compound & symmetry & theory & G [GPa] & elastic modulus [GPa] \\
\hline
Al$_3$PtNd & I4mm, No. 107 & r2SCAN & 50 & 130 \\